DFT results

compound & method & remark & result \\
\hline
dissociation of adsorbed CH$_{3}$C(C)CH$_{2}$ into adsorbed CH$_{3}$C(C)CH and H on Ru(0001) & harmonic transition-state theory on r²SCAN+rVV10//rev-vdW-DF2 & the same calculation in rev-vdW-DF2 missed its lab check on barriers & log10 of the forward rate constant in s⁻¹ at 200 °C 10.6; log10 of the forward rate constant in s⁻¹ at 300 °C 11.0; log10 of the forward rate constant in s⁻¹ at 400 °C 11.4; log10 of the reverse rate coefficient in s⁻¹ per surface site at 300 °C, for unit coverages of the reacting species 7.6 \\
dissociation of adsorbed AlHI$_{2}$ into adsorbed AlI$_{2}$ and H on Mo(110) & harmonic transition-state theory on r²SCAN+rVV10//rev-vdW-DF2 & the same calculation in rev-vdW-DF2 missed its lab check on barriers; a bond is so stretched that an adsorbate may be little more than its pieces; no saddle, as the path falls straight to the products; a reactant or product has no intact minimum; further bonds break past the saddle & log10 of the forward rate constant in s⁻¹ at 200 °C 11.4; log10 of the forward rate constant in s⁻¹ at 300 °C 11.7; log10 of the forward rate constant in s⁻¹ at 400 °C 11.9 \\
reaction Ir(EtCp)* + O* → Ir(cyclo[C(CHCH3)CHCHCHCH])* + OH* on Ir(211) & harmonic transition-state theory on rev-vdW-DF2 & this method missed its lab check on barriers & log10 of the forward rate constant in s⁻¹ at 200 °C, per site at unit coverages 1.5; log10 of the forward rate constant in s⁻¹ at 300 °C, per site at unit coverages 3.7; log10 of the forward rate constant in s⁻¹ at 400 °C, per site at unit coverages 5.2; log10 of the reverse rate coefficient in s⁻¹ per surface site at 300 °C, for unit coverages of the reacting species -1.4 \\
the reaction Ti(NH3)I* → Ti(NH2)I* + H* on N/Ti-terminated TiN(100) & harmonic transition-state theory on RPBE//rev-vdW-DF2 & - & log10 of the forward rate constant in s⁻¹ at 200 °C 5.7; log10 of the forward rate constant in s⁻¹ at 300 °C 6.8; log10 of the forward rate constant in s⁻¹ at 400 °C 7.5; log10 of the reverse rate coefficient in s⁻¹ per surface site at 300 °C, for unit coverages of the reacting species 1.1 \\
reaction HCl* + O* → OH* + Cl* on Al/Co-terminated CoAl(110) & harmonic transition-state theory on rev-vdW-DF2 & this method missed its lab check on barriers & log10 of the forward rate constant in s⁻¹ at 200 °C, per site at unit coverages 11.9; log10 of the forward rate constant in s⁻¹ at 300 °C, per site at unit coverages 11.9; log10 of the forward rate constant in s⁻¹ at 400 °C, per site at unit coverages 11.9; log10 of the reverse rate coefficient in s⁻¹ per surface site at 300 °C, for unit coverages of the reacting species 2.3 \\
Ta(CH$_{3}$)$_{3}$Cl* → Ta(CH$_{3}$)$_{3}$* + Cl* on the Al-terminated Al$_{3}$Ta(110) surface & harmonic transition-state theory on r²SCAN+rVV10//rev-vdW-DF2 & the same calculation in rev-vdW-DF2 missed its lab check on barriers & log10 of the forward rate constant in s⁻¹ at 200 °C 7.4; log10 of the forward rate constant in s⁻¹ at 300 °C 8.4; log10 of the forward rate constant in s⁻¹ at 400 °C 9.1; log10 of the reverse rate coefficient in s⁻¹ per surface site at 300 °C, for unit coverages of the reacting species 10.7 \\
dissociation of adsorbed CFO into adsorbed CF and O on Rh(211) & harmonic transition-state theory on RPBE//rev-vdW-DF2 & - & log10 of the forward rate constant in s⁻¹ at 200 °C -4.8; log10 of the forward rate constant in s⁻¹ at 300 °C -1.9; log10 of the forward rate constant in s⁻¹ at 400 °C 0.2; log10 of the reverse rate coefficient in s⁻¹ per surface site at 300 °C, for unit coverages of the reacting species -1.2 \\
reaction cyclo[CCCHCHCH]* → CHCHCHCC* on Mo/N-terminated β-Mo2N(001) & harmonic transition-state theory on rev-vdW-DF2 & this method missed its lab check on barriers & log10 of the forward rate constant in s⁻¹ at 200 °C 0.4; log10 of the forward rate constant in s⁻¹ at 300 °C 2.7; log10 of the forward rate constant in s⁻¹ at 400 °C 4.3; base-10 logarithm of the reverse reaction rate constant in s⁻¹ at 300 °C 2.1 \\